{"formula": "orthorhombic LaNiAl3", "sg": "Pnma, orthorhombic", "xc": "r²SCAN", "nearest-neighbour Ni–Al distance [angstrom]": 2.35, "nearest-neighbour La–Al distance [angstrom]": 3.13}
{"formula": "orthorhombic Ba2Ac2Mn4O11", "sg": "Cmmm, orthorhombic", "xc": "r2SCAN+U", "Ac 5f electron count per atom (filled states)": 0.4, "occupied Ac 5f band centre relative to the VBM [eV]": -3.15, "O 2p electron count per atom (filled states)": 5.0, "occupied O 2p band centre relative to the VBM [eV]": -3.07}
{"formula": "Fe6Si5", "sg": "C2/m", "xc": "r²SCAN", "average Bader volume of Fe [Å^3]": 10.8, "average Bader volume of Si [Å^3]": 12.7}
{"formula": "orthorhombic BaAg4Ge2", "sg": "Cmmm, orthorhombic", "xc": "r²SCAN", "C11 [GPa]": 114, "C12 [GPa]": 59.4, "C13 [GPa]": 27.6, "C22 [GPa]": 96.3, "C23 [GPa]": 56.7, "C33 [GPa]": 113}
{"formula": "monoclinic Mg8Zn2In", "sg": "C2/m, monoclinic", "xc": "r²SCAN", "size of the In NMR quadrupolar coupling C_Q [MHz]": 100, "In NQR frequency ν_NQR (highest line) [MHz]": 16.5}
{"formula": "orthorhombic ordered ZrGa1.5Al1.5", "sg": "Pmmm, orthorhombic", "xc": "r²SCAN", "Zr 4d electron count per atom (filled states)": 3.4, "normalized first moment of the occupied Zr 4d projected density of states about E_F [eV]": -2.89, "Ga 4s electron count per atom (filled states)": 1.0, "normalized first moment of the occupied Ga 4s projected density of states about E_F [eV]": -7.13, "Ga 4p electron count per atom (filled states)": 2.1, "normalized first moment of the occupied Ga 4p projected density of states about E_F [eV]": -4.07}
{"formula": "tetragonal TiNiPdCu", "sg": "I-4m2, tetragonal", "xc": "r²SCAN", "unscreened Drude ħω_p [eV]": 4.24, "minimum unscreened ħω_p over polarizations [eV]": 3.86, "energy of the lowest-lying plasmon [eV]": 10.77, "total solar absorptance of an opaque surface [%]": 43, "luminous transmittance of a 10 nm thick film [%]": 16, "width of the hyperbolic frequency range [eV]": 0.04}
{"formula": "monoclinic Mg2HfSnN4", "sg": "P2/m, monoclinic", "xc": "r²SCAN", "C11 [GPa]": 398, "C12 [GPa]": 102, "C13 [GPa]": 67.9, "C22 [GPa]": 444, "C23 [GPa]": 58.3, "C33 [GPa]": 375}
{"formula": "monoclinic La4RuAl", "sg": "C2/c, monoclinic", "xc": "r²SCAN", "size of the Al NMR quadrupolar coupling C_Q [MHz]": 5.44, "Al NQR frequency ν_NQR (highest line) [MHz]": 1.52}
{"formula": "RbKReBr6", "sg": "P-31c", "xc": "r2SCAN+rVV10", "abs(m_spin) on Re (SOC) [Bohr magnetons]": 1.92}
{"formula": "monoclinic GaTaBr6", "sg": "C2/m, monoclinic", "xc": "HSE", "calculated minimum direct band gap [eV]": 1.28, "calculated band gap with SOC [eV]": 1.17, "calculated lowest direct energy gap with spin–orbit effects [eV]": 1.22}
{"formula": "triclinic CuS2O6F2", "sg": "P-1, triclinic", "xc": "r2SCAN+rVV10", "electron density-of-states effective mass [m_e]": 25, "N_c at room temperature [cm^-3]": 3.1e+21, "splitting between the lowest CB and the next like-spin CB [eV]": 4.03, "hole effective mass [m_e]": 11, "in-plane m_h* [m_e]": 7.2, "valence band DOS mass [m_e]": 13}
{"formula": "monoclinic Sr6La3Cu3Ti3O20", "sg": "Cm, monoclinic", "xc": "r²SCAN", "mean net atomic charge of Sr from Bader analysis [e]": 1.60, "mean net atomic charge of La from Bader analysis [e]": 2.11, "mean net atomic charge of Cu from Bader analysis [e]": 1.19, "mean net atomic charge of Ti from Bader analysis [e]": 2.30, "mean net atomic charge of O from Bader analysis [e]": -1.32}
{"formula": "cubic CoAl2O4", "sg": "Fd-3m, cubic", "experimental value": "refractive index 1.815 (spinel)", "xc": "r2SCAN+U shifted to the HSE06 gap", "zero-frequency electronic refractive index": 1.77, "high-frequency dielectric constant": 3.13, "real part of the complex refractive index at 589 nm": 1.79, "V-number": 58, "photon energy hν at the 1 per micron onset of direct absorption [eV]": 5.31, "calculated excess of the optical onset over the energy gap [eV]": 0.21}
{"formula": "monoclinic Ca4AlP", "sg": "P2/c, monoclinic", "xc": "r²SCAN", "colour parameter L*": 65, "CIELAB a* (+ red, − green)": 6, "CIELAB b*": 9, "C* (CIELAB color)": 11}
{"formula": "orthorhombic ordered Fe7Ga0.5Al0.5", "sg": "Cmmm, orthorhombic", "xc": "r2SCAN with spin–orbit coupling", "spin magnetization μ₀M [T]": 2.19}